Calculated properties

We ran mBEEF on a neutral As vacancy (site 3 of 3) in In4GaAs3Sb2 (Cm) (30-atom cell, from the pure elements) (remark: doubtful: it includes the strain energy of another functional's geometry) and found that its defect formation energy is 2.68 eV.
When a neutral Vac<sub>V</sub> center (site 2 of 7) in CoV<sub>15</sub> (Cmmm, No. 65) (32-atom cell, Co-rich) is calculated with PBEsol, the defect formation energy is 2.90 eV.
When a neutral H<sub>i</sub> center in Hf<sub>4</sub>MgN<sub>5</sub> (I4/m, No. 87) (30-atom cell, from the pure elements) is calculated with AM05 (remark: doubtful: it includes the strain energy of another functional's geometry), the defect formation energy is 1.52 eV.
We ran r2SCAN+rVV10 on a neutral V<sub>Mg</sub> center in MgPdTi (P4/nmm, No. 129) (54-atom cell, from the pure elements) (remark: doubtful) and found that its defect formation energy is 1.63 eV.
We ran r2SCAN-L on a neutral Pt vacancy (site 1 of 2) in CaPtP (Pmc21) (24-atom cell, from the pure elements) (remark: doubtful: it includes the strain energy of another functional's geometry) and found that its defect formation energy is 2.29 eV.
When a neutral Sr vacancy in Sr3InO (Pm-3m) (40-atom cell, from the pure elements) is calculated with r2SCAN (remark: doubtful), the defect formation energy is 1.88 eV.
We ran PBEsol on a neutral V<sub>P</sub> center in GeNaP (P6<sub>3</sub>mc, No. 186) (24-atom cell, from the pure elements) and found that its defect formation energy is 1.70 eV.
We ran PBEsol on a neutral Hg vacancy in BaHgSnS4 (Ama2) (28-atom cell, from the pure elements) (remark: doubtful) and found that its defect formation energy is 3.01 eV.
When a neutral Vac<sub>N</sub> center (next to 2 V and 4 W) in N<sub>4</sub>VW<sub>3</sub> (Pmm2, No. 25) (32-atom cell, from the pure elements) is calculated with r2SCAN, the defect formation energy is 0.95 eV.
When a neutral V<sub>P</sub> center (site 5 of 6) in Al<sub>2</sub>GaIn<sub>3</sub>P<sub>6</sub> (Pm, No. 6) (24-atom cell, from the pure elements) is calculated with WC (remark: doubtful: it includes the strain energy of another functional's geometry), the defect formation energy is 2.98 eV.
We ran PBEsol on a neutral C interstitial in CoNi2Sb (P4/mmm) (32-atom cell, from the pure elements) and found that its defect formation energy is 0.34 eV.
When a neutral Ga<sub>Al</sub> center (next to 1 As and 3 P) in ordered Ga<sub>0.25</sub>Al<sub>0.75</sub>P<sub>0.75</sub>As<sub>0.25</sub> (Amm2, No. 38) (32-atom cell, from the pure elements) is calculated with PBEsol+D3(BJ) (remark: doubtful: it includes the strain energy of another functional's geometry), the defect formation energy is 0.31 eV.